Simulation summary

At the MACE-MPA-0 (machine-learned potential) level, Sr6Sb3O2 [I4/mmm] shows a bulk modulus B0 of 36 GPa.
At the r2SCAN meta-GGA level, Sc substituting for Ni in Ni2SiO4 [Fd-3m] (1 in 16) shows a lattice parameter a of 8.074 Å, a doped-site bond distance d_avg, averaged over the 6 nearest neighbours of 2.093 Å and a ΔV/V (per-atom volumes) of 1.208 %.
According to r2SCAN+D3(BJ), Sn3S4Se2 [R3] has a mean atomic volume of 24.1 Å^3/atom.
At the PBEsol+SOC level, the (101) facet of CrIr [P4/mmm] (6.4 Å slab) (remark: doubtful) shows a surface energy of 2.80 J m-2.
According to DFT-LDA, Ag4Al [I4/m] has a density of states N(E) averaged over approximately EF ± 0.2 eV of 0.281 states/eV per atom.
According to HSE06 hybrid DFT, the (110) facet of Zr2FeIn [P4/mmm] (6.7 Å slab) has a density of states N(E) averaged over approximately EF ± 0.2 eV of 0.419 states/eV per atom and a spin polarization near the Fermi level of 13.31 %.
According to rev-vdW-DF2, AsP5 [Cm] has a theoretical band gap of 0.27 eV.
According to MACE-MPA-0 (machine-learned potential), Cu-site Fe (Fe_{Cu}) in stannite-type Cu2ZnGeSe4 (site fraction 1/8) has an energy of substitution of 0.71 eV.
According to HISS, MoAl [P4/nmm] has a bulk modulus B0 of 193 GPa.
At the HSE06 hybrid DFT level, the (001) surface of Rh8Co [I4/mmm] (7.5 Å film) (remark: not the ground state) shows a theoretical band gap of 0.00 eV.
According to r2SCAN meta-GGA, Ba3NiSb2O9 [P-3m1] has a lattice parameter a of 5.759 Å and a c lattice constant of 7.089 Å.
At the HSEsol+SOC level, PbO2 [Pnnm] (remark: doubtful: the gap is so narrow that the bands may be crossed or inverted) shows a theoretical lowest direct bandgap of 0.281 eV.
At the r2SCAN+D3(BJ)-ATM level, the (100) surface of W2Al5 [P4/mbm] (18.2 Å film) shows a density of states N(E) averaged over approximately EF ± 0.2 eV of 0.429 states/eV per atom.
According to r2SCAN meta-GGA, Cu-site Ta (Ta_{Cu}) in chalcopyrite CuInS2 (site fraction 1/8) has an energy of substitution of 2.76 eV.
At the HSE06 hybrid DFT level, Mg2Al3GaTe8 [C2] shows a theoretical band gap of 2.46 eV.
At the DFT (PBEsol) level, W-site Cd (Cd_{W}) (site 2 of 2) in monoclinic WO3 [P21/c] (site fraction 1/8) (remark: doubtful) shows an energy of substitution of 12.34 eV.
At the PET-OMat-S (machine-learned potential) level, C-site B (B_{C}) (site 2 of 2) in Zr5C3Sn2 [C2/m] (site fraction 1/9) shows an energy of substitution of 0.94 eV.
At the r2SCAN meta-GGA level, the (100) facet of CdZnSSe [Pmn21] (4.0 Å slab) shows an electron affinity χ of 3.40 eV.
According to r2SCAN+SOC, the (110) facet of MoRu2Si [P4/mmm] (8.1 Å slab) has a surface energy of 2.56 J m-2.
At the vdW-DF3-opt2 level, P-site As (As_{P}) (site 2 of 3) in InAl4N2P3 [R3m] (dopant: As, 4.76%) shows a theoretical occupied-unoccupied gap of 0.000 eV.
According to HSE06 hybrid DFT, Al-site Zn (Zn_{Al}) in Sc2GaAlN4 [P2/m] (site fraction 1/4) has a theoretical width of the largest electronic gap close to EF of 2.412 eV and a theoretical occupied-unoccupied gap of 0.000 eV.
At the optB88-vdW level, Ti-site Ta (Ta_{Ti}) (site 1 of 3) in Ti5Ge [C2/m] (site fraction 1/30) shows a density of states N(E) averaged over approximately EF ± 0.4 eV of 1.284 states/eV per atom.
According to PET-OMAD-S (machine-learned potential), Al4Ga2PN5 [C2] has a mean atomic volume of 10.1 Å^3/atom.
At the r2SCAN+D3(BJ) level, the (10-11) facet of BaGa3 [P63/mmc] (3.6 Å slab) shows an electron affinity χ of 3.64 eV.
According to vdW-DF-C09, the (11-20) surface of PtAgCu5Al [R3m] (10.4 Å film) has a vacuum work function of 4.74 eV.
At the r2SCAN meta-GGA level, WRu2 [C2/c] shows a lattice parameter a of 5.400 Å, a lattice constant b of 5.399 Å and a c lattice constant of 12.10 Å.
At the HSEsol level, Mg-site Ca (Ca_{Mg}) in MgCo2P2 [I4/mmm] (site fraction 1/5) shows a density of states N(E) averaged over approximately EF ± 0.4 eV of 0.393 states/eV per atom.
At the DFT-LDA level, a sheet of HfPtSe3Te [Cm] (1 layer) (remark: doubtful: it includes the strain energy of another functional's geometry) shows a ΔHf of -0.63 eV per atom.
At the MACE-MPA-0 (machine-learned potential) level, CaYO4 [Cm] (remark: without LO-TO splitting) shows a maximum zone-center phonon frequency (no LO-TO splitting) of 935 1/cm.
According to r2SCAN meta-GGA, LaPd2GeSb [P4/nmm] has a density of states N(E) averaged over approximately EF ± 0.2 eV of 0.392 states/eV per atom.
According to revTPSS, Zn2Si2P3As [C2] has a theoretical width of the largest electronic gap close to EF of 1.184 eV and a theoretical occupied-unoccupied gap of 1.184 eV.
At the DFT (PBEsol) level, the (11-20) surface of MgZr3Rh4 [R-3m] (9.1 Å film) shows a density of states N(E) averaged over approximately EF ± 0.2 eV of 0.604 states/eV per atom.